Computed values

Mg2TiIr5B2 [P4/mbm], (210) surface, ending in Ir2B2 over Ir / r²SCAN / work function: 5.0 eV
delafossite platinum cobalt oxide(01-12) surface, terminated by O over CoPt / r2SCAN+U / work function: 5.0 eV